First-principles data

With r2SCAN0, we obtain for β-YF3 a total magnetic moment per atom of 0.00 μB/atom.
With r2SCAN, we obtain for NaSi in P-43n a crystallographic density Dx of 1.80 g/cc and an atomisation energy per atom of 2.94 eV/atom.
Calculations on Li2CoSi3 in R-3m with r2SCAN yield a V/N of 13.1 Å³/atom.
Calculations on NiNb2O6 in P42/mnm with r2SCAN yield a total magnetic moment per atom of 0.00 μB/atom.
Calculations on CaCo2O4 in Cmcm with r2SCAN+U yield a V/N of 10.4 Å³/atom.
With r2SCAN+rVV10, we obtain for EuCuScTe3 in Cmcm a V/N of 26.8 Å³/atom.
With HSE06, we obtain for K5CuAs2 in P6_3/mmc a calculated smallest valence-to-conduction band separation at the same k-point of 1.06 eV.
Calculations on wurtz-stannite AgCd2GaSe4 with r2SCAN+rVV10 yield a crystallographic density Dx of 5.64 g/cc, a decomposition energy ΔEd (compound minus competing phases) of 2 meV atom⁻¹ and an atomisation energy per atom of 3.08 eV/atom. In the lab, AgCd2GaSe4 (orthorhombic wurtzite superstructure) shows a density of 5.763 g/cm³ (calculated from lattice parameters).